When tetragonal intermetallic V2MnFe in P4/mmm is calculated with r2SCAN, the PDOS(EF) of vanadium 3d orbitals per eV per atom of V is 0.41, the PDOS(EF) of manganese 3d orbitals per eV per atom of Mn is 0.23 and the PDOS(EF) of iron 3d orbitals per eV per atom of Fe is 0.16.